When a 2D slab of monoclinic SbSe2 [C2/m] (4-layer slab) is calculated with rVV10, the ionization potential is 4.96 eV.
We ran HSE12s on trigonal ordered Ga0.625Al0.375Te0.125Se0.875 [P3m1] and found that its calculated largest energy gap near the Fermi level is 1.113 eV and its calculated energy of the lowest unoccupied state relative to the highest occupied state is 1.113 eV.
When a (10-10) film of FeGa2Al6 (about 12 Å thick (on the ordered crystal's own axes), with Zr for the outermost Al) is calculated with GGA-PBEsol, the work function Φ is 4.06 eV.
When Ga-site Si in orthorhombic Ga2Sc5Te [Fmmm] (substituted fraction x = 1/8) is calculated with TM, the D(E) averaged from about 0.4 eV below to about 0.4 eV above E_F is 1.150 states/eV per atom.